Within r2SCAN, Be replacing Zn (Be_Zn) in InGaZnO4 [R3m] (1-in-7 replacement) is found to have a lattice constant a of 3.297 Å, a lattice constant c of 25.48 Å, a mean distance from the doped site to its 4 nearest neighbours of 1.724 Å and a change in volume per atom of -1.869 %. Sr2NH [R-3m] was studied in HSE06, where its lattice constant a equals 3.799 Å and its lattice constant c equals 18.98 Å. Er replacing Gd (Er_Gd) (site 2 of 2) in Gd2O3 [Ia-3] (1-in-16 replacement) was studied in PBEsol, where its lattice constant a equals 10.71 Å, its mean distance from the doped site to its 6 nearest neighbours equals 2.269 Å and its change in volume per atom equals -0.438 %. Within r2SCAN, Au replacing Ti (Au_Ti) in TiPt8 [I4/mmm] (12.5% Au doping) is found to have a lattice constant a of 8.354 Å, a lattice constant c of 3.921 Å, a mean distance from the doped site to its 12 nearest neighbours of 2.795 Å and a change in volume per atom of 0.325 %.